{"formula": "HfCoNiSi2 (hafnium cobalt nickel silicide)", "sg": "I-4m2", "case": "-0.5% strain applied along the [110] axis", "xc": "PBEsol", "N(E) within ~0.2 eV of EF [states/eV per atom]": 0.723, "spin polarization near EF [%]": 4.49, "highest spin magnetic moment among all atomic sites [μ_B]": 0.167, "E(ε) − E(0) [meV atom⁻¹]": 0.229, "longitudinal stress in uniaxial tension (+) or compression (−) [GPa]": -0.890}
{"formula": "GeSn2N4", "sg": "P21/m", "case": "-2% uniaxial strain along [001]", "xc": "AM05", "E(ε) − E(0) [meV atom⁻¹]": 1.699, "longitudinal stress in uniaxial tension (+) or compression (−) [GPa]": -1.764}
{"formula": "Sb2TaOsO8", "sg": "I-4", "xc": "PBE", "volume [Å3/atom]": 13.1}
{"formula": "ordered Ge0.5Si0.5O2", "sg": "P2_1", "xc": "MACE-MPA-0 (machine-learned potential)", "volume [Å3/atom]": 15.9}